Computed values

Compound	Symmetry	Case	Functional	Remark	Result
LuIn$_2$Ga	P4/mmm	+1.6% axial strain along [100] at fixed cross-section	RPBE	doubtful	strain energy per atom 1.800 meV atom⁻¹
SnGe$_3$S$_2$Se$_2$	Pm	+2.4% biaxial strain parallel to (001)	rVV10	-	strain energy per atom 6.760 meV atom⁻¹; average of the two in-plane principal stresses (tension taken as positive) 1.714 GPa
Ge2SbGaTe5	P3m1	+1% biaxial strain in the (0001) plane	vdW-DF-C09	-	strain energy per atom 1.405 meV atom⁻¹; average of the two in-plane principal stresses (tension taken as positive) 0.681 GPa
Fe$_5$Co$_3$Pt$_2$	P4/mmm	-3% (001) biaxial strain, out-of-plane dimension fixed	MACE-MPA-0 (machine-learned potential)	-	strain energy per atom 31.01 meV atom⁻¹; average of the two in-plane principal stresses (tension taken as positive) -13.83 GPa
HfZrMo$_2$C$_4$	C2/m	-2.4% (001) biaxial strain, out-of-plane dimension fixed	MACE-MPA-0 (machine-learned potential)	-	strain energy per atom 34.23 meV atom⁻¹; average of the two in-plane principal stresses (tension taken as positive) -21.28 GPa
PbTiN$_2$	P4/nmm	-1.2% biaxial strain parallel to (100)	PBEsol	-	strain energy per atom 2.286 meV atom⁻¹; average of the two in-plane principal stresses (tension taken as positive) -2.234 GPa
MgCo$_6$Ge$_6$	P6/mmm	+1% biaxial strain parallel to (10$\bar{1}$0)	SevenNet-0 (machine-learned potential)	-	strain energy per atom 1.996 meV atom⁻¹; average of the two in-plane principal stresses (tension taken as positive) 2.385 GPa
AlB$_5$N$_6$	P3m1	-1% axial strain in the [1$\bar{1}$00] direction	PBE	-	strain energy per atom 1.529 meV atom⁻¹; uniaxial stress (+ tensile, − compressive) -6.998 GPa
Cu$_2$AlGaO$_4$	Imm2	+1% biaxial strain parallel to (001)	r2SCAN	-	strain energy per atom 2.710 meV atom⁻¹; average of the two in-plane principal stresses (tension taken as positive) 4.379 GPa
antifluorite sodium selenide	-	+2% (110) biaxial strain, out-of-plane dimension fixed	PET-OMat-S (machine-learned potential)	-	strain energy per atom 3.994 meV atom⁻¹; average of the two in-plane principal stresses (tension taken as positive) 1.078 GPa
Al$_4$HfZrC$_5$	R3m	+1.5% biaxial strain parallel to (0001)	PET-OMat-S (machine-learned potential)	-	strain energy per atom 7.341 meV atom⁻¹; average of the two in-plane principal stresses (tension taken as positive) 6.322 GPa
LiBaAs	P-6m2	+2.4% biaxial strain in the (0001) plane, other dimensions held	r2SCAN	-	strain energy per atom 8.220 meV atom⁻¹; average of the two in-plane principal stresses (tension taken as positive) 2.100 GPa
orthorhombic tridymite (silica)	C222$_1$	+3.38% shear deformation between [001] and [010]	non-SCC DFTB (tight binding)	-	strain energy per atom 1.599 meV atom⁻¹; shear stress 1.072 GPa
MoSe$_2$ (molybdenum diselenide)	-	2D sheet, isotropic in-plane strain of +1%	revPBE	-	strain energy per atom 2.404 meV atom⁻¹; mean in-plane stress (σ$_{xx}$ + σ$_{yy}$)/2 (negative in compression) 1.163 N/m
Ga$_2$AlAs$_2$Sb	I$\bar{4}$m2	+1% biaxial strain parallel to (001)	PBE	-	strain energy per atom 1.437 meV atom⁻¹; average of the two in-plane principal stresses (tension taken as positive) 0.925 GPa
wurtzite indium nitride	-	+2.4% axial strain in the [0001] direction	GFN1-xTB (tight binding)	-	strain energy per atom 3.079 meV atom⁻¹; uniaxial stress (+ tensile, − compressive) 2.382 GPa
SnSb$_2$Te$_4$	-	2D sheet, isotropic in-plane strain of -0.8%	PET-OMat-S (machine-learned potential)	-	strain energy per atom 0.833 meV atom⁻¹; mean in-plane stress (σ$_{xx}$ + σ$_{yy}$)/2 (negative in compression) -0.714 N/m
Al4Sb3P	P-43m	-2% biaxial strain in the (001) plane	PBEsol	-	strain energy per atom 6.342 meV atom⁻¹; average of the two in-plane principal stresses (tension taken as positive) -1.909 GPa
hcp lithium	-	+1% axial strain in the [11$\bar{2}$0] direction	PET-MAD-S 1.6 (machine-learned potential)	-	strain energy per atom 0.136 meV atom⁻¹; uniaxial stress (+ tensile, − compressive) 0.177 GPa
TlI (thallium iodide)	Fm$\bar{3}$m	+1% biaxial strain parallel to (001)	PBE	-	strain energy per atom 0.942 meV atom⁻¹; average of the two in-plane principal stresses (tension taken as positive) 0.324 GPa
In3GaS6	R3	+3% biaxial strain in the (0001) plane, other dimensions held	MACE-MPA-0 (machine-learned potential)	-	strain energy per atom 21.56 meV atom⁻¹; average of the two in-plane principal stresses (tension taken as positive) 4.940 GPa
Au$_4$In$_3$Sn	Pmm2	-1.5% biaxial strain parallel to (010)	PET-OMat-S (machine-learned potential)	-	strain energy per atom 1.685 meV atom⁻¹; average of the two in-plane principal stresses (tension taken as positive) -0.882 GPa
PtNiGeSi	P2$_1$/m	-2.25% biaxial strain parallel to (100)	PET-OMAD-S (machine-learned potential)	-	strain energy per atom 8.759 meV atom⁻¹; average of the two in-plane principal stresses (tension taken as positive) -4.430 GPa
Al8P4Sb3As	R3m	-4.5% biaxial strain in the (0001) plane	PET-OMAD-S (machine-learned potential)	-	strain energy per atom 42.84 meV atom⁻¹; average of the two in-plane principal stresses (tension taken as positive) -6.669 GPa